Ba₃GeO₅ (P4̄3m, cubic) was studied in TM, where its volume per atom equals 19 Å³/atom.

Within HSE06, La₄Mg₃Ga (R3̄m, rhombohedral) (ε_[11̄00] = +3%, uniaxial) is found to have a lowest zone-centre optic mode frequency (negative when imaginary) of 62.46 cm-1.

Within HSE06, CaYAgGa (F-43m) (remark: doubtful: it includes the strain energy of another functional's geometry) is found to have a ΔE_f of -0.4 eV/atom.

Within AM05, YHSSe (P21/m) is found to have an average electronic part of the relative permittivity of 6.404 and a long-wavelength index of refraction (isotropic average) of 2.530.

Within GGA-PBEsol, Mg₂CdSc₆In₃ (C2/m, monoclinic) (remark: without LO-TO splitting) is found to have a highest Γ-point phonon frequency of 285 cm-1.

Sc6Al2CN (Fm-3m) (-1.2% uniaxial strain along [111]) was studied in r2SCAN+rVV10, where its volume per atom equals 17 Å³/atom.

Within rVV10, VF₂Cl₂ (P2/c, monoclinic) (under 1.5 GPa pressure) is found to have a density of electronic states g(E) within roughly 0.2 eV on either side of the Fermi level of 0.697 states/eV per atom, a spin polarization around the Fermi energy of 100 % and a largest local spin magnetic moment μ_spin of 0.854 μB.

GaAl₄N₂As₃ (I4̄m2, tetragonal) was studied in PET-OMat-S (machine-learned potential), where its volume per atom equals 17 Å³/atom.

Within GGA-PBEsol, NaCd₂InS₄ (I4̄2m, tetragonal) is found to have a bulk modulus B_0 of 48 GPa.

Cs₄AgAuPAs (Cm, monoclinic) was studied in r2SCAN+D4 (remark: doubtful), where its average electronic part of the relative permittivity equals 6.225 and its long-wavelength index of refraction (isotropic average) equals 2.495.

Within HSE06, Sn₂GeSi₂ (R3̄m, rhombohedral) (remark: doubtful) is found to have a calculated bandgap of 0.3 eV.

Within HSE06, ZrPtCoAl (F4̄3m, cubic) (remark: not the ground state) is found to have a volume per atom of 16 Å³/atom.